DFT results

We ran DFT-PBEsol on S replacing P in PW in P-6m2, no. 187 (dopant: S, 25%) and found that its mean density of states in a window of roughly ±0.4 eV centred on E_F is 0.395 states/eV per atom.

When the (100) surface plane of TaW in Cmmm, no. 65 (11.2 Å thick film) is calculated with DFT-PBEsol, the workfunction is 4.12 eV.